Calculated properties

compound; symmetry; system; measured; method; remark; result
Ra2AuInO4; P4/mmm, No. 123; -; -; r²SCAN; -; "main component V_zz of the EFG tensor at Au -51.0 ×10²¹ V/m²; η of the EFG at Au 0.00; Au NQCC (absolute value) 675 MHz; highest zero-field quadrupole resonance frequency of the Au nuclei 338 MHz"
Sr2Ca3Ga2; C2/m, No. 12; -; -; r²SCAN; -; "occupation n_4s per Ga atom 1.7; centroid of the occupied Ga 4s PDOS (E_F = 0) -5.65 eV; occupation n_4p per Ga atom 3.5; centroid of the occupied Ga 4p PDOS (E_F = 0) -0.97 eV"
Nb2VFe3; P63/mmc, No. 194; -; -; r²SCAN + SOC; -; "orbital contribution to the Fe magnetic moment with spins oriented along the c axis 0.039 μB; Fe orbital moment for magnetization along the a axis 0.041 μB"
Mn2Pt9Au; P4/mmm; -; -; r²SCAN + SOC; -; "orbital contribution to the Mn magnetic moment with spins oriented along the c axis 0.026 μB; orbital contribution to the Au magnetic moment with spins oriented along the c axis 0.010 μB; Mn orbital moment for magnetization along the a axis 0.026 μB; Au orbital moment for magnetization along the a axis -0.005 μB"
EuMn2O8; P-3m1, No. 164; -; -; HSE06; -; calculated bandgap energy 0.21 eV
Rb2NiO2; I4/mmm, No. 139; -; -; r²SCAN+U; -; Neel temperature 1.1 K
CuMn4O8; C2/m, No. 12; -; -; r²SCAN + SOC; -; "Cu orbital moment for magnetization along [−0.01 0 1] 0.037 μB; Cu orbital moment for magnetization along [1 0 0.94] 0.064 μB"
Al4TiO8; C2/m, No. 12; Nb substitutional on Ti (NbTi); -; r²SCAN with HSE06 band edges; further charges may be stable; "trap level E_t − E_v (+/0) 3.36 eV; trap depth E_c − E_t (+/0) 0.81 eV"
ZrWO4; I41/amd, No. 141; -; -; r²SCAN + SOC; -; "orbital contribution to the W magnetic moment with spins oriented along the c axis -0.220 μB; orbital contribution to the O magnetic moment with spins oriented along the c axis 0.006 μB; W orbital moment for magnetization along the a axis -0.206 μB; O orbital moment for magnetization along the a axis 0.006 μB"
ScTi; Pbcm; -; -; r²SCAN; The state that began with all its spins parallel has lost its moments, and lies 20 meV per spin above this order in r2SCAN, which is far less than parallel spins do in the model. So its spins don't follow the model, and none of these values can be relied on; "Neel temperature 220 K; T_MFA 342 K"
BaCaGa; C2/m, No. 12; -; -; r²SCAN; -; "partial DOS of Ba 5d states at E_F per eV and Ba atom 0.54; partial DOS of Ca 3d states at E_F per eV and Ca atom 0.32; partial DOS of Ga 4s states at E_F per eV and Ga atom 0.034; partial DOS of Ga 4p states at E_F per eV and Ga atom 0.50"
Ca6MgRh2; Immm, No. 71; -; -; r²SCAN; -; E_form -0.27 eV atom⁻¹
LaFe4Si4; I4/m, No. 87; -; -; r²SCAN + SOC; -; "magnetocrystalline anisotropy constant -0.22 MJ/m³; magnetic anisotropy energy (MAE) -0.046 meV per magnetic atom"
La2ScAgO; P4/mmm, No. 123; -; -; r²SCAN; -; "C11 113 GPa; C12 17.4 GPa; C13 59.7 GPa; C33 162 GPa; C44 25.0 GPa; C66 15.0 GPa"
Co2FeSe4; C2/m, No. 12; -; -; r²SCAN + SOC; -; "Co orbital moment for magnetization along [0.01 0 1] 0.016 μB; Fe orbital moment for magnetization along [0.01 0 1] 0.068 μB; m_orb(Co) for M ∥ b 0.023 μB; m_orb(Fe) for M ∥ b 0.056 μB"
bilayer FeSe; -; -; -; r²SCAN+rVV10; this method failed a lab check: work of separation; interfacial work of separation 0.297 J/m2
PuSb (plutonium monoantimonide); P4/mmm, No. 123; -; -; r²SCAN+rVV10; -; "average QTAIM charge of Pu 1.05 e; average QTAIM charge of Sb -1.05 e"
KAg2F4; C2/c; -; -; r²SCAN shifted to the HSE06 gap; -; index of refraction at 589 nm 0.59
nevskite (bismuth monoselenide); P-3m1, No. 164; mobile holes (h⁺); -; r²SCAN + SOC; The undoped crystal's own electrons and holes change the coefficient by 10 μV/K or more up to 10²⁰ per cm³ at 300 K, up to 10²⁰ at 600 K and up to 10²¹ at 900 K, and the second set's often at heavier doping and lower temperature too. Those values, of which some even have their sign reversed, hang on the overlap, and on giving electrons and holes the same relaxation time. r2SCAN can close a real gap. HSE06 gives these bands no gap; 600 K Seebeck coefficient when doped to 1e+20 carriers per cubic centimeter -1 uV/K
Ba2NbO4; P21/c, No. 14; -; -; HSE06; -; size of the largest magnetic moment inside any niobium atomic sphere 0.15 μB
MgRhAsO6; P-31c, No. 163; -; -; HSE06; -; calculated minimum direct band gap 1.07 eV
BaZrIr; P4/nmm, No. 129; -; -; r²SCAN; -; "main component V_zz of the EFG tensor at Ir 1.76 ×10²¹ V/m²; η of the EFG at Ir 0.00; Ir NQCC (absolute value) 34.7 MHz; highest zero-field quadrupole resonance frequency of the Ir nuclei 17.3 MHz"
FeVMoO7; P-1, No. 2; at 300 K; -; r²SCAN+U; -; "percent of heat-carrying phonon scattering due to four-phonon processes 16; percentage of lattice thermal conductivity from wave-like tunnelling 25"
Ac4Ir2Se; R-3m, No. 166; -; -; r²SCAN+rVV10; -; "main component V_zz of the EFG tensor at Ir -2.77 ×10²¹ V/m²; η of the EFG at Ir 0.00; Ir NQCC (absolute value) 54.6 MHz; highest zero-field quadrupole resonance frequency of the Ir nuclei 27.3 MHz"
Cd4BeSe5; I-4, No. 82; -; -; r²SCAN+rVV10; -; "Cd c-axis RMS displacement at 298 K 0.135 angstrom; u_rms,⊥c(Cd, 298 K) 0.136 angstrom; Be c-axis RMS displacement at 298 K 0.115 angstrom; u_rms,⊥c(Be, 298 K) 0.116 angstrom; Se c-axis RMS displacement at 298 K 0.114 angstrom; u_rms,⊥c(Se, 298 K) 0.114 angstrom"
CaMg4Pt2; P42/mnm; -; -; r²SCAN; -; "main component V_zz of the EFG tensor at Pt 10.3 ×10²¹ V/m²; η of the EFG at Pt 0.97"
SrIrV2O8; P-3m1, No. 164; -; -; r²SCAN; -; "Ir NQCC (absolute value) 284 MHz; highest zero-field quadrupole resonance frequency of the Ir nuclei 160 MHz"
diamond cubic Si; Fd-3m; O on Si's site; Si (Fd-3m): defect level above the valence band 0.41 eV (for O, acceptor), defect level below the conduction band 0.16 eV (for O, acceptor (-/0), off-centre substitutional site); HSE06; further charges may be stable; "trap level E_t − E_v (0/-) 0.89 eV; trap depth E_c − E_t (0/-) 0.26 eV"
BaCuSeF; P4/nmm, No. 129; on the r2SCAN structure; band gap 3.0 eV (298 K, bulk sample, undoped); G₀W₀@PBE; -; calculated bandgap energy 2.81 eV
Hg3AsSe4Br; P63mc; -; -; r²SCAN+rVV10; -; "main component V_zz of the EFG tensor at Hg 37.7 ×10²¹ V/m²; η of the EFG at Hg 0.34; Hg NQCC (absolute value) 353 MHz; highest zero-field quadrupole resonance frequency of the Hg nuclei 180 MHz"
ML PbI2/Pt (111); -; -; -; r²SCAN+rVV10 with HSE06 band edges; this method failed a lab check: a barrier's change between two contacts, against spectra; electron injection barrier 0.414 eV
Pd5AuZn6; Cmmm; 197Au Mössbauer spectrum; -; r²SCAN; -; "gold quadrupole splitting Δ 1.61 mm/s; main component V_zz of the EFG tensor at Au 15.2 ×10²¹ V/m²; η of the EFG at Au 0.01"